Calculated properties

Crystal, Symmetry, System, expt., Functional, Remark, Result
CrRuIrGa, R3m, -, -, HSEsol, doubtful, calculated VBM–CBM gap 0.26 eV
MnCo2Ge, Fm-3m, +1% (111) biaxial strain, "unstrained MnCo2Ge (Fm-3m): ordered moment = 3.61 μB (for Mn, spin moment, neutron scattering)", HSE, -, DOS near EF (about ±0.2 eV) 0.552 states/eV per atom; electron spin polarization in an energy window around EF -43.61 %; largest single-site spin moment (m_max) 3.715 Bohr magnetons; E(ε) − E(0) 1.546 meV atom⁻¹; mean in-plane stress σ∥ (positive = tensile) 0.783 GPa
Fe2PdNi6, C2/m, -, -, EAM (force field), -, lowest zone-centre optic mode frequency (negative when imaginary) 97.56 cm⁻¹
InTlF6, P-3, -, -, LDA, doubtful: it includes the strain energy of another functional's geometry, energy relative to the R-3 ordering -2.345 meV atom⁻¹
Ni2AgPb, P4/mmm, -, -, MACE-MPA-0 (machine-learned potential), -, GH 32.39 GPa; Hill-averaged Young's modulus 87.73 GPa; max. Γ phonon freq. (computed cell) 167.1 cm⁻¹; energy relative to the I4/mmm phase 20.22 meV atom⁻¹; Poisson's ratio (Voigt–Reuss–Hill average) 0.354; longitudinal acoustic velocity (polycrystalline average) 3.546 km s⁻¹
TaNiB, Cmcm, at a pressure of 8 GPa, -, PET-OMat-S (machine-learned potential), -, V/N 10.8 Å3/atom
Al5N3PBi, R3m, -, -, r²SCAN, -, DOS near EF (about ±0.2 eV) 0.162 states/eV per atom
Pd3Si4, C2/m, -1% (001) biaxial strain, -, GGA-PBEsol, -, V/N 15.3 Å3/atom
LiVRhTl, F-43m, -, -, r²SCAN, -, V/N 15.2 Å3/atom
WMoSSe3, Pm, +1.6% uniaxial deformation along [010], -, r2SCAN+D3(BJ), -, harmonic mean of the directional hole effective masses 0.816 m_0; E(ε) − E(0) 2.830 meV atom⁻¹; stress along the uniaxial loading direction (positive for tension) 2.903 GPa
CrCo3S4, P-43m, -, -, optB88-vdW, -, enthalpy of formation -0.63 eV atom⁻¹
Ti2Zr2O, P4/mmm, lattice fixed to that of Hf2Zr2O, -, SevenNet-0 (machine-learned potential), -, elastic modulus C44 33.64 GPa; Poisson's ratio (Voigt–Reuss–Hill average) 0.321; longitudinal acoustic velocity (polycrystalline average) 4.407 km s⁻¹; isotropic aggregate VS 2.265 km s⁻¹; θD^el 286.0 K